Within r²SCAN+rVV10, a film of Os(0001) on Al2O3(01−12) (corundum type) (remark: this method failed a lab check: a work of adhesion's change between two substrates) is found to have a work of separation of 1.49 J m-2, a work of adhesion (lesser of the work of separation and twice the metal surface energy) of 1.49 J m-2 and a Young's contact angle of 126 °.

P41212 Ti5Si4(100) on I41/amd LuVO4(100) was studied in r²SCAN+rVV10, where its minimum atom–atom distance between film and substrate equals 1.72 Å and its interface dipole Δ equals -0.96 eV.

Within r²SCAN+rVV10, P-31m Ta2N(10-10) on P21/m HfS3(001) is found to have a minimum atom–atom distance between film and substrate of 2.52 Å and an interface dipole Δ of -0.52 eV.

Mo(110) on CaMoO4(112) (scheelite structure) was studied in r²SCAN+rVV10 with HSE06 band edges, where its electron barrier height equals 0.61 eV.

a tetragonal HfSiS(001)/hexagonal CaIn2P2(0001) junction was studied in r²SCAN+rVV10, where its minimum atom–atom distance between film and substrate equals 2.67 Å and its interface dipole Δ equals 0.20 eV.

a cubic HfN(100)/chalcopyrite CuAlTe2(001) junction was studied in r²SCAN+rVV10, where its minimum atom–atom distance between film and substrate equals 2.81 Å.

I4/mmm Pt2Si(101) on I4/mmm TiAl3(101) was studied in r²SCAN+rVV10, where its work of separation equals 3.65 J m-2, its minimum atom–atom distance between film and substrate equals 2.38 Å and its work function of the film minus that of the substrate equals 0.51 eV.

cubic LaRh2(100) on tetragonal LaCuOS(001) was studied in r²SCAN+rVV10 with HSE06 band edges (remark: this method failed a lab check: a barrier's change between two metals on one substrate), where its electron barrier height equals 1.87 eV and its hole barrier height equals 0.99 eV.

Fe3Si on diamond(110) was studied in r²SCAN with HSE06 band edges (remark: this method failed its lab check), where its electron barrier height equals 4.08 eV and its hole barrier height equals 1.22 eV.

a 4H-SiC channel with a Mg0.7Be0.3O dielectric was studied in dielectric-dependent PBE0 (remark: a learned potential made the glass), where its calculated energy gap of the insulator equals 6.318 eV.

Within r²SCAN+rVV10, a film of V(110) on Al2O3(0001) (corundum type) (remark: this method failed a lab check: a work of adhesion's change between two substrates) is found to have a work of separation of 2.00 J m-2, a work of adhesion (lesser of the work of separation and twice the metal surface energy) of 2.00 J m-2 and a Young's contact angle of 108 °.

the In2Se3-tet/Mo0.5W0.5Te2 vdW heterojunction was studied in HSE06 with r²SCAN's spin-orbit shift, where its calculated bandgap of the bottom layer equals 1.286 eV and its calculated bandgap of the top layer equals 1.504 eV.

crystalline HfTa/HfO2, interfacial oxygen 2 nm⁻² was studied in r²SCAN (remark: a learned potential made the glass; this method failed its lab check), where its effective metal work function equals 3.666 eV.

Mg in place of Ga at the interface of Au(001) on GaAs(001) (1.56×10¹⁴ per cm²) was studied in r²SCAN (remark: an idealized interface; this method failed its lab check on Si and Ge), where its electron barrier height equals 0.75 eV and its hole Schottky barrier height equals 0.21 eV.

Within r²SCAN, the NbNi3/4H-SiC(0001) interface is found to have a specific interface energy γ_i of 1.59 J m-2.

largely disordered CdPt/HfSiO4, interfacial oxygen 7 nm⁻² was studied in r²SCAN with HSE06 band edges (remark: a learned potential made the glass; doubtful), where its hole barrier height equals 2.984 eV.

Within dielectric-dependent PBE0, a 4H-SiC channel with a Si0.8Al0.2O1.9 dielectric (remark: a learned potential made the glass) is found to have a calculated energy gap of the insulator of 8.977 eV.

Within r²SCAN+rVV10 with HSE06 band edges, the tetragonal CdSnAs2(110)/cubic InAs(110) heterointerface (remark: not checked against measurements) is found to have a valence band step from the substrate to the film of 0.06 eV and a conduction band step from the substrate to the film of -0.04 eV.

Within r²SCAN, the W5Si3/CdTe(001) interface is found to have a specific interface energy γ_i of 1.41 J m-2.

a fcc Al(100)/orthorhombic Sr3P4(110) junction was studied in r²SCAN+rVV10, where its minimum atom–atom distance between film and substrate equals 2.45 Å and its interface dipole Δ equals 1.30 eV.

Within r²SCAN+rVV10, P4/mmm FePd(001) on C2/m Gd3BiO3(100) (remark: this method failed a lab check: work of separation) is found to have a work of separation of 2.04 J m-2.

a GaN channel with a Si0.9Mg0.1O1.16N0.5 dielectric was studied in r²SCAN with hybrid band edges (remark: a learned potential made the glass), where its valence band step from the insulator to the semiconductor equals 0.461 eV.

a cubic NbC(100)/tetragonal Zn3P2(001) junction was studied in r²SCAN+rVV10, where its minimum atom–atom distance between film and substrate equals 2.09 Å and its interface dipole Δ equals 0.48 eV.

Fm-3m NiSi2(111) on P63/mmc InGaO3(0001) was studied in r²SCAN+rVV10 (remark: this method failed a lab check: work of separation), where its work of separation equals 1.71 J m-2.